Calculated properties

## FeTiO3 (space group Amm2)
r2SCAN results
density: 4.310 g/cm³
mean distance to the closest neighbouring atom: 1.931 Å
lattice parameter a: 3.014 Å
cell length b: 3.781 Å
cell length c: 10.26 Å
average distance from the Ti site to its 6 nearest neighbors: 1.980 Å
experimental value: FeTiO3 (ilmenite, R-3): density 4.72 g/cm³ (from specific gravity)

## Re2WS5Te (space group Cm)
r2SCAN+D3(BJ) results
density: 8.032 g/cm³
mean distance to the closest neighbouring atom: 2.399 Å
lattice parameter a: 13.10 Å
cell length b: 3.130 Å
cell length c: 9.942 Å
angle between the a and c axes of the conventional cell: 121.1 deg

## Mg4ZnTe5 (space group R3m)
HSE06 results
density: 4.055 g/cm³
mean distance to the closest neighbouring atom: 2.755 Å
lattice parameter a: 4.519 Å
cell length c: 55.60 Å
average distance from the Te site to its 4 nearest neighbors: 2.772 Å

## Y4TeSe3F4 (space group Cm)
r2SCAN results
density: 5.003 g/cm³
mean distance to the closest neighbouring atom: 2.609 Å
lattice parameter a: 18.49 Å
cell length b: 4.081 Å
cell length c: 7.066 Å
angle between the a and c axes of the conventional cell: 97.58 deg

## InHf (space group P4/nmm)
r2SCAN results
density: 10.77 g/cm³
mean distance to the closest neighbouring atom: 3.108 Å
lattice parameter a: 3.143 Å
cell length c: 9.155 Å
average distance from the In site to its 12 nearest neighbors: 3.211 Å

## AlIn2Ca3 (space group Cmmm)
r2SCAN results
density: 3.804 g/cm³
mean distance to the closest neighbouring atom: 3.269 Å
lattice parameter a: 5.365 Å
cell length b: 16.11 Å
cell length c: 3.807 Å
average distance from the Al site to its 14 nearest neighbors: 3.496 Å

## CaAuSi (space group Pmma)
r2SCAN results
density: 6.637 g/cm³
mean distance to the closest neighbouring atom: 2.610 Å
lattice parameter a: 3.919 Å
cell length b: 4.249 Å
cell length c: 7.966 Å
average distance from the Ca site to its 14 nearest neighbors: 3.350 Å

## Zn3CdSe4 (space group Amm2)
HSE06 results
density: 5.017 g/cm³
mean distance to the closest neighbouring atom: 2.482 Å
lattice parameter a: 4.115 Å
cell length b: 9.891 Å
cell length c: 10.16 Å
average nearest-neighbor distance around Cd (CN = 4): 2.626 Å